{"compound": "monoclinic zirconia", "space_group": "P21/c, #14", "system": "F–Ga complex (F_O–Ga_Zr), charge +1, spin 1/2, on the O site with 3 Zr at a mean 2.09 Å, about C1 symmetry, nucleus: Zr with 7 O at 2.04 to 2.33 Å, 2.33 Å from the atom with the most spin", "method": "HSE06", "remark": "a lower, rearranged state exists; the isotropic part is numerically unsure by about 3 MHz; the isotropic part lacks core polarization", "A(⁹¹Zr) principal value (smallest in magnitude) [MHz]": 6.70, "A(⁹¹Zr) principal value (middle in magnitude) [MHz]": 7.14, "largest-magnitude principal value of the ⁹¹Zr hyperfine tensor [MHz]": 8.07}
{"compound": "ordered Hf0.5Zr0.5O2", "space_group": "Pc, #7", "system": "F–La complex (F_O–La_Hf), polar orthorhombic phase, Hf and Zr in alternate (001) planes, charge +1, spin 1/2, on the O site with 1 Hf and 2 Zr at a mean 2.11 Å, about C1 symmetry, nucleus: Zr with 7 O at 2.01 to 2.35 Å, 2.11 Å from the atom with the most spin", "method": "HSE06", "remark": "a lower, rearranged state exists; the isotropic part is numerically unsure by about 3 MHz; the isotropic part lacks core polarization", "A(⁹¹Zr) principal value (smallest in magnitude) [MHz]": 13.1, "A(⁹¹Zr) principal value (middle in magnitude) [MHz]": 14.5, "largest-magnitude principal value of the ⁹¹Zr hyperfine tensor [MHz]": 16.6}